Calculated properties

| Crystal | Space group | Case | Method | Remark | Result |
|---|---|---|---|---|---|
| gas-phase reaction Ge(OEt)4 → Ge(OH)(OEt)3 + C2H4 | - | - | ωB97M(2)//PBE0-D3(BJ) | not checked against measurements | ΔH‡ (298 K), one step 255.0 kJ/mol |
| a-InGaZnO4 at a low density of 5.53 g/cm³ | - | mean spectrum of 8 random O atoms, defect-free, quenched sample 4, 1 eV broadening, energy scale calibrated to ZnO's measured peak | r2SCAN with a full core hole | such values missed their lab check; a learned potential made the glass | photon energy at which the O K-edge absorption cross section first reaches 0.25 Mb 531.90 eV; O K-edge absorption centroid position in the 528–548 eV window 538.55 eV; position of the 1st of 2 absorption peaks at the O K edge 533.8 eV; E_peak (O K-edge XAS, 2nd of 2 peaks) 537.0 eV |
| gas-phase electron-impact dissociative ionization GeH(GeH3) + e⁻ → H⁺ + Ge(GeH3) + 2e⁻ | - | - | r2SCAN-D4//ωB97X-D3(BJ) | not checked against measurements | 0 K thermochemical limit for the reaction 16.42 eV |
| HfO2 | Pca21 | interstitial H next to interstitial H, charge +1, spin 1/2, about C1 symmetry, nucleus: Hf with 7 O at 2.05 to 2.22 Å, 4.63 Å from the atom with the most spin | HSE | hardly checked against measurements for such a metal; this charge is never the stable one; the electron may be partly the host's own; the orbital term is left out, and may be large; the isotropic part lacks core polarization | ¹⁷⁷Hf A-tensor eigenvalue of smallest magnitude 33.2 MHz; ¹⁷⁷Hf principal hyperfine coupling constant (middle by magnitude) 34.7 MHz; ¹⁷⁷Hf principal hyperfine coupling constant (largest in magnitude) 36.8 MHz |
| intermediate in the aqueous cleavage of the Si-H bond of SiHF2-H by F⁻ | - | 3 further explicit waters, etchant at 1 mol/L, associative path; at this point: adduct | ωB97M-V/SMD//B3LYP-D4 | - | Wiberg bond index of the Si–H bond to the leaving group 0.85; partial charge on the central Si from IAO population analysis 1.48 e; IAO charge on the leaving H -0.24 e |
| gaseous NS | - | name: nitrogen monosulfide | ωB97X-D3(BJ) | - | interatomic distance d(N-S) 1.482 Å |
| low-cristobalite SiO2(101) carrying 4.9 single silanol (≡Si–OH) sites per nm² | - | etch step (*O)3Si(CF3) + HCl(g) → (*O)3SiCl + CHF3(g) (HCl replacing CF3), 1.63 nm² cell | r2SCAN+rVV10 | not checked against measurements | E_ads of the reactant (negative if bound) -0.29 eV; net energy change from isolated reactants to isolated products -1.28 eV; reaction energy from separated reactants to adsorbed products -1.64 eV; desorption energy E_des of the volatile product 0.36 eV |
| gas-phase adduct of CuCl with HCOOH preceding protonolysis to Cu(HCOO) and HCl | - | singlet | r2SCAN-D4//ωB97X-D3(BJ) | not checked against measurements | ΔH(298 K) relative to separated reactants -144.7 kJ/mol |
| Cr-substituted polar orthorhombic ZrO2 with Cr on 12.5% of cation sites and 3.12% of the O sites vacant to compensate it | - | stress-free, one quasi-random Zr28Cr4O62 cell, single domain, axis 1 the long one and 3 along the polarization as counted from fluorite | LDA | not checked against measurements | elastic tensor component C44 71 GPa; elastic tensor component C55 69 GPa; elastic tensor component C66 97 GPa |
| gas-phase dissociative electron attachment e⁻ + GaH3(OMe2) → GaH3⁻ + Me2O | - | - | ωB97M-V//ωB97X-D3(BJ) | not checked against measurements | 0 K thermochemical limit for the reaction 0.38 eV |
| ligand-exchange channel of the gas-phase In(CH3)3 + SiH3N(CH3)2 reaction leading to In(N(CH3)2)(CH3)2 + SiH3CH3 | - | - | CCSD(T)//ωB97X-D3(BJ) | not checked against measurements | ΔrH(298 K) -1.2 kJ/mol |
| Si | - | Te-vacancy complex, charge -1, spin 1/2, about Cs symmetry, nucleus: Si with 4 Si at 2.36 to 2.39 Å, 4.05 Å from the atom with the most spin, mean of 2 alike | PBEsol on HSE06 geometries | the isotropic part lacks core polarization | isotropic hyperfine interaction with the ²⁹Si nucleus -14.8 MHz; anisotropic part b of the silicon-29 hyperfine interaction (where A∥ = a + 2b) -3.34 MHz |
| TaRhTe4 | Pmn21, no. 31 | r2SCAN structure, axes a < b < c | PBEsol + Boltzmann transport with a constant mean free path | the same calculation in r2SCAN missed its lab check; without dispersion, so weakly bound layers or chains may lie too far apart; so anisotropic that a polycrystal's value can lie far from the mean | ordinary RH (B ∥ a, B → 0, 295 K) 92.8 ×10⁻¹⁰ m³/C; ordinary low-field Hall coefficient RH for B ∥ b at 295 K (negative for electrons) 108 ×10⁻¹⁰ m³/C; weak-field ordinary Hall constant at 295 K for a c-axis field (positive if hole-like) -107 ×10⁻¹⁰ m³/C; 295 K ordinary Hall coeff. (low field, avg. over directions, − for electrons, + for holes) 31.3 ×10⁻¹⁰ m³/C |
| diamond (C) | - | C interstitial adjacent to a C interstitial, charge +1, C2h symmetry | HSE06 at r2SCAN's lattice | the defect has a further local mode, which wasn't calculated | mean distance from C to 3 C neighbours (for the other of the defect's two C) 1.336 Å; mean distance from C to 3 C neighbours (for one of the defect's two C) 1.336 Å |
| SrPdIn | Pnma | r2SCAN structure, axes b < a < c | HSE06 + Boltzmann transport with a constant mean free path | the same calculation in r2SCAN missed its lab check; so anisotropic that a polycrystal's value can lie far from the mean | apparent charge-carrier density from the modulus of the mean Hall constant at 295 K 10.3 ×10²² cm⁻³; 295 K Hall mobility per nm of MFP 0.311 cm² V⁻¹ s⁻¹ |
| Li2IrGa | F-43m, no. 216 | r2SCAN structure | LAK | - | specific Sharvin conductance, (001) plane 0.748 ×10¹⁵ S/m²; specific Sharvin conductance, (110) plane 0.728 ×10¹⁵ S/m²; specific Sharvin conductance, (111) plane 0.718 ×10¹⁵ S/m² |
| amorphous indium gallium zinc oxide with an atomic ratio of In:Ga:Zn = 1:3:2 | - | O atom (of those within 4 Å) whose 1s level changes most at an O vacancy (charge +2) | LAK ΔSCF on r2SCAN geometries | not checked against measurements; a learned potential made the glass; some sites include a lasting rearrangement of the glass | intersite spread in the chemical shift of the O 1s photoelectron binding energy (1σ, 19 sites) 0.48 eV |
| As2Se3 | C2/m, no. 12 | P-on-Se substitution, on the 4i site with 3 As neighbours at a mean 2.64 Å, with the pure elements as reservoirs | HSE | not checked against measurements | formation energy (EF = Eg/2) 0.59 eV; favored charge state for the Fermi level at the gap center -1 e; ΔEf(q = +1) with the Fermi energy at the VBM 0.65 eV; ΔEf(q = -1) with the Fermi energy at the VBM 1.10 eV |
| bare Mo(110) surface | - | C atom (in C2H6N; bonded to 3 H and N; one of 4 alike) of reacted Sn(NMe2)4 (split into C4H12N2Sn (on Mo) and 2 × C2H6N (on Mo)), coverage 0.89 per nm² | r2SCAN+rVV10 | other products may be lower | internuclear distance of the carbon-hydrogen bond 1.10 Å; internuclear distance of the carbon-nitrogen bond 1.47 Å; perpendicular height above the outermost heavy atom of the adsorbate-free substrate 2.8 Å |
| gas-phase reaction AlCl3(NCMe) → AlCl3 + MeCN | - | NCMe: acetonitrile | a collision-limit estimate on ωB97M-V//PBE0-D3(BJ) | not checked against measurements | common logarithm of an upper bound on the high-pressure-limit rate constant in s⁻¹ at 200 °C 4.5; common logarithm of an upper bound on the high-pressure-limit rate constant in s⁻¹ at 300 °C 6.8; common logarithm of an upper bound on the high-pressure-limit rate constant in s⁻¹ at 400 °C 8.4 |
| Sc(MeCp)2 adsorbed on Sc/Si-terminated ScSi(010) (axes c < a < b) | - | - | rev-vdW-DF2 | this method missed its lab check | formation energy referenced to solid Sc and gas-phase CH4 and H2 8.49 eV |
| a 4-layer stack of InSe in AbbA BccB CbbC BaaB stacking | - | sites lettered from the bottom, anions in capitals | r2SCAN+rVV10 | not checked against measurements | calculated E_gap 1.19 eV |
| solid Ga2(C8H18As)2(Et)4 (C8H18As has SMILES CC(C)(C)[As-]C(C)(C)C) | - | molecular crystal, space group P2/c, 2 formula units per primitive cell, hypothetical packing copied from the In analogue | PBE0-D4//rev-vdW-DF2 | the same calculation in rev-vdW-DF2 missed its lab check on differences between like compounds; melting and decomposition are ignored; this method overstates metal-organics' vapor pressures, on average over tenfold | log10 vapour pressure (Pa) at 25 °C -3.1; log10 vapour pressure (Pa) at 150 °C 3.2; log10 vapour pressure (Pa) at 200 °C 4.8; log10 vapour pressure (Pa) at 250 °C 6.0; temperature for a sublimation pressure of 1 Torr 395 K |
| antiparallel bilayer of CdI2-type PbCl2 on InSe in AbbA CbA stacking | - | sites lettered from the bottom, anions in capitals, strained to a common lattice | HSE06 on r2SCAN+rVV10 geometries | not checked against measurements | calculated E_gap 2.07 eV |
| ZnTe | - | F-on-Te substitution | r2SCAN+rVV10 with HSE06 band edges | spin-orbit coupling matters here, and is left out; this method missed its lab check | transition level (+1/−1) above Ev 1.27 eV; transition level (+1/−1) below Ec 1.05 eV |
| reaction Rh(EtCp)* + O* → Rh* + cyclo[C(CH2CH3)(O)CHCHCHCH]* on Rh(111) | - | - | rev-vdW-DF2 | this method missed its lab check; the saddle is only one stage's, and another may be higher; a much lower path may exist; DFT didn't follow the whole path | activation barrier with respect to the separately adsorbed reactants 1.81 eV |
| gaseous ZnEt2(NCMe)⁺ | - | doublet, cation of: (acetonitrile)diethylzinc | ωB97X-D3(BJ) | - | highest Hirshfeld spin population on one ethyl ligand 0.72; Hirshfeld spin population on the acetonitrile ligand 0.01 |
| one gold atom on a suspended hexagonal BN single layer with one nitrogen monovacancy | - | where it lands from above | r2SCAN+rVV10 | - | Bader charge on the Au atom -0.59 e; Hirshfeld spin population of Au, N↑ − N↓ 0.00 Bohr magnetons; net spin moment 0 Bohr magnetons; r_min(Au–B) 2.23 Å |
| amorphous In-Ga-Zn oxide (In:Ga:Zn = 5:1:3) | - | In atom (bonded to 6 O; to 5 O without the defect; 2.85 Å from the defect) at interstitial H (charge -1; as a hydroxyl; nearest metals Zn at 2.5 Å, Zn at 2.6 Å, Zn at 2.6 Å, In at 2.9 Å and In at 2.9 Å) | r²SCAN | not checked against measurements; a learned potential made the glass; metals trap two of the electrons, and in HSE06 such forms are almost never as stable as charge +1; includes a lasting rearrangement of the glass; without the cell's charged background, about 0.2 eV higher per unit of positive charge; with the core hole its sign may differ | In 1s XPS binding energy shift (initial-state approximation) referenced to the mean of all In sites in the defect-free film -0.03 eV; ΔEB(In 1s, initial state) with respect to the same site in the defect-free cell 0.05 eV |
| InN | P63mc, no. 186 | In-site Zr at an IDB* on the (10-10) plane, charge +1 | r²SCAN | - | Bader charge on Zr at the site closest to the fault plane 2.31 e; nearest-neighbor distance of Zr on the site nearest the fault plane 2.08 Å; net atomic charge of Zr from Bader analysis, far from the fault 2.31 e; distance between Zr and its closest neighboring atom, far from the fault 2.088 Å |
| dimerized (100) face of Si0.5Ge0.5 (2×1 reconstruction, every dimer atom singly H-terminated) | - | reaction Si-H* + SiH2Cl2 → Si-Cl* + SiH3Cl, 1.22 nm² cell | optB88-vdW//r2SCAN+rVV10 | r2SCAN+rVV10 missed its lab check on barriers; one random arrangement of the alloy | reaction barrier from the adsorbed state 1.37 eV; ΔE‡ relative to the separated reactants 0.97 eV |
| reaction Mo((CH3)3CN)(NH2)* → Mo((CH3)3CN)(NH)* + H* on Mo/N-terminated β-Mo2N(001) | - | - | optB88-vdW//rev-vdW-DF2 | the same calculation in rev-vdW-DF2 missed its lab check; the program warned about an electronic state | transition-state energy relative to the adsorbed reactant 1.17 eV |